Q: What does DFT (r2SCAN) give for the Ba-Mg-Zn compound BaMg9Zn2 in I41/amd?
A: The orbital-resolved DOS at EF for Ba 5d (eV⁻¹ per Ba atom) is 0.87 and the orbital-resolved DOS at EF for Zn 3d (eV⁻¹ per Zn atom) is 0.004.

Q: What does r²SCAN+rVV10 give for C24H26N2O2Si2 in P-1?
A: The ΔE(VB1–VB2) is 0.59 eV.

Q: What does DFT (r2SCAN) give for the Ag-In-Ga compound Ag6In5Ga in Immm?
A: The mean net atomic charge of Ag from Bader analysis is -0.19 e, the mean net atomic charge of In from Bader analysis is 0.22 e and the mean net atomic charge of Ga from Bader analysis is -0.01 e.

Task: estimate the r²SCAN+U result for copper manganite (CuMn2O4) in Imma.
Answer: second-order elastic constant C11 269 GPa, second-order elastic constant C12 96.2 GPa, second-order elastic constant C13 123 GPa, second-order elastic constant C22 270 GPa, second-order elastic constant C23 138 GPa and second-order elastic constant C33 223 GPa

Q: What does DFT (r2SCAN) give for SrZnGa3 in I-4m2?
A: The modulus of rigidity is 39.6 GPa, the E-modulus is 97.2 GPa, the Poisson's ratio (μ) is 0.23, the crystal density is 5.90 g/cm3, the inverse volume compressibility is 59.2 GPa and the universal anisotropy is 0.06.

Q: What does DFT (r2SCAN) give for the Sr-Pt-Ga compound Sr2PtGa3 in P63/mmc?
A: The average Bader volume per Sr atom is 18.7 Å^3, the average Bader volume per Pt atom is 27.2 Å^3 and the average Bader volume per Ga atom is 21.6 Å^3.

Q: What does DFT (r2SCAN) give for lanthanum palladium indium phosphide (LaPd5InP2) in P4/mmm?
A: The In 5s electron count per atom (filled states) is 1.2, the band center ε_5s − EF of occupied In states is -6.27 eV, the In 5p electron count per atom (filled states) is 2.0, the band center ε_5p − EF of occupied In states is -3.65 eV, the P 3p electron count per atom (filled states) is 3.5 and the band center ε_3p − EF of occupied P states is -4.70 eV.

Q: What does r²SCAN+rVV10 give for Cs3SbO4 in Pnma?
A: The O 2p electron count per atom (filled states) is 5.1 and the band center ε_2p − E_VBM of occupied O states is -0.96 eV.

Task: estimate the DFT (r2SCAN) result for the La-Co-Bi compound La12Co6Bi in Im-3.
Answer: orbital-resolved DOS at EF for La 5d (eV⁻¹ per La atom) 0.57, orbital-resolved DOS at EF for La 4f (eV⁻¹ per La atom) 0.054, orbital-resolved DOS at EF for Co 3d (eV⁻¹ per Co atom) 0.39, orbital-resolved DOS at EF for Bi 6s (eV⁻¹ per Bi atom) 0.026 and orbital-resolved DOS at EF for Bi 6p (eV⁻¹ per Bi atom) 0.14

Q: What does DFT (r2SCAN) give for the Cu-Ga compound CuGa5 in I4/mcm?
A: The nearest-neighbour bond length d(Cu–Ga) is 2.49 Å.

Q: What does DFT (r2SCAN) give for the Y-Pd-Sn compound Y3Pd2Sn3 in P-62m?
A: The theoretical bandgap energy is 0.00 eV.

Q: What does r²SCAN+rVV10 give for chromium tantalum telluride (CrTaTe4) in C2/m?
A: The V/N is 27.7 Å³ per atom.

Q: What does r²SCAN shifted to the HSE06 gap give for magnesium mercury oxide (MgHgO2) in C2/c?
A: The static index of refraction (electronic only) is 2.19, the high-frequency relative permittivity is 4.82, the index of refraction n for 589 nm light is 2.28, the long-wavelength birefringence is 0.374, the refractive-index anisotropy at 589 nm is 0.426 and the Abbe no. is 19.

Q: What does DFT (r2SCAN) give for lithium calcium aluminum nitride (LiCaAlN2) in P21/c?
A: The Al 3p electron count per atom (filled states) is 0.9, the band center ε_3p − E_VBM of occupied Al states is -2.55 eV, the N 2p electron count per atom (filled states) is 4.7 and the band center ε_2p − E_VBM of occupied N states is -1.55 eV.

Task: estimate the r²SCAN+U result for the Ca-Eu-Au-Bi compound CaEuAuBi in F-43m.
Answer: average europium spin moment with its induced spin polarisation included 6.98 μ_B

Q: What does DFT (r2SCAN) give for Sc8GaC4 in I4/m?
A: The orbital-resolved DOS at EF for Sc 3d (eV⁻¹ per Sc atom) is 0.78, the orbital-resolved DOS at EF for Ga 4s (eV⁻¹ per Ga atom) is 0.027, the orbital-resolved DOS at EF for Ga 4p (eV⁻¹ per Ga atom) is 0.23 and the orbital-resolved DOS at EF for C 2p (eV⁻¹ per C atom) is 0.060.

Q: What does r²SCAN shifted to the HSE06 gap give for thallium neptunium oxide (Tl5NpO6) in C2/m?
A: The refractive index at 589 nm for light polarized at 5° to a is 2.54, the n (E ∥ b, λ = 589 nm) is 2.61 and the refractive index at 589 nm nearly normal to the ab plane is 2.64.

Task: estimate the DFT (r2SCAN) result for the Mg-Ni-In compound Mg2NiIn8 in P4/mmm.
Answer: size of the Ni NMR quadrupolar coupling CQ 0.164 MHz and maximum nickel nuclear quadrupole resonance (NQR) frequency 0.082 MHz

Q: What does r²SCAN+rVV10 give for mercury tin sulfide (Hg2SnS) in P21/m?
A: The ρλ along the worst axis is 87.1 ×10⁻¹⁶ Ω m².

Task: estimate the DFT (r2SCAN) result for the Ba-Ga-Sn compound BaGaSn2 in P21/m.
Answer: ρλ along the worst axis 172 ×10⁻¹⁶ Ω m²

Q: What does DFT (r2SCAN) give for Ti2MoAl in P4/mmm?
A: The imaginary part of the dielectric constant due to interband transitions at 0.5 eV is 45, the imaginary part of the dielectric constant due to interband transitions at 0.75 eV is 33, the imaginary part of the dielectric constant due to interband transitions at 1 eV is 27, the imaginary part of the dielectric constant due to interband transitions at 1.25 eV is 26, the imaginary part of the dielectric constant due to interband transitions at 1.5 eV is 28 and the imaginary part of the dielectric constant due to interband transitions at 2 eV is 29.

Q: What does DFT (r2SCAN) give for sodium iron niobium selenide (NaFeNbSe3) in P21/m?
A: The net spin moment is 0.00 μ_B/atom.

Task: estimate the r²SCAN+rVV10 result for K2CeSc2Se6 in C2/m.
Answer: Se 4p electron count per atom (filled states) 4.8 and band center ε_4p − E_VBM of occupied Se states -1.57 eV

Q: What does DFT (r2SCAN) give for Bi2Ti3(PO4)6 in R3?
A: The CBM effective mass is 21.00 m₀.